Computed values

With r²SCAN on r²SCAN+rVV10 geometries, we obtain for reacted AlMe3 (split into C2H6AlCl (with Cl from the slab, with no bond to the surface) and CH3 (on Si)) on low-cristobalite SiO2(101) with surface chlorine at an areal density of 4.9 nm⁻² (coverage 0.61 per nm²) (remark: other products may be lower) a change in vacuum level on adsorption (after minus before) of 0.03 eV.